First-principles data

r2SCAN+rVV10 shifted to the HSE06 gap run on KCuPu₂Cl₈ in P1̄ finished: refractive index at 589 nm (at 42° from a) = 1.81, refractive index at 589 nm (at 52° from a) = 1.86, refractive index at 589 nm (at 36° from c) = 1.88
r2SCAN shifted to the HSE06 gap run on KEuP₄O₁₂ in P2₁/c finished: refractive index at 589 nm (at 61° from a) = 1.57, refractive index at 589 nm (at 25° from c) = 1.59, refractive index at 589 nm (along b) = 1.59
r2SCAN+U+rVV10 shifted to the HSE06 gap run on Rb2MnBr3Cl in Ama2 finished: refractive index at 589 nm (along a) = 1.71, refractive index at 589 nm (along b) = 1.69, refractive index at 589 nm (along c) = 1.70
r2SCAN+rVV10 shifted to the HSE06 gap run on CsPrGeI₆ in P312 finished: refractive index at 589 nm (across c) = 2.25, refractive index at 589 nm (along c) = 2.17
r2SCAN+rVV10 shifted to the HSE06 gap run on C₁₀H₈O₂ in P2₁ finished: refractive index at 589 nm (at 34° from a) = 1.55, refractive index at 589 nm (at 29° from c) = 2.02, refractive index at 589 nm (along b) = 2.18
r2SCAN shifted to the HSE06 gap run on AuO in P21/c finished: refractive index at 589 nm (along b) = 3.47, refractive index at 589 nm (nearly perpendicular to the ab plane) = 3.57, refractive index at 589 nm (at 9° from a) = 3.98
r2SCAN+rVV10 shifted to the HSE06 gap run on C₂H₈Cl₅Hg₂N in P2₁/c finished: refractive index at 589 nm (at 6° from c) = 1.80, refractive index at 589 nm (along b) = 1.81, refractive index at 589 nm (nearly perpendicular to the bc plane) = 1.92
r2SCAN+rVV10 shifted to the HSE06 gap run on Fr₂NpCl₆ in P3̄m1 finished: refractive index at 589 nm (across c) = 1.77, refractive index at 589 nm (along c) = 1.76
r2SCAN shifted to the HSE06 gap run on ScWN₃ in R3c finished: refractive index at 589 nm (across c) = 3.89, refractive index at 589 nm (along c) = 3.23
r2SCAN shifted to the HSE06 gap run on TlNpWO₆ in C2/m finished: refractive index at 589 nm (along b) = 2.25, refractive index at 589 nm (at 25° from c) = 2.27, refractive index at 589 nm (at 60° from a) = 2.30
r2SCAN shifted to the HSE06 gap run on TlY(SeO₄)₂ in P3̄m1 finished: refractive index at 589 nm (across c) = 1.71, refractive index at 589 nm (along c) = 1.74
r2SCAN shifted to the HSE06 gap run on NaCeAgS₃ in P2₁/m finished: refractive index at 589 nm (at 28° from a) = 2.63, refractive index at 589 nm (along b) = 2.84, refractive index at 589 nm (at 38° from c) = 3.58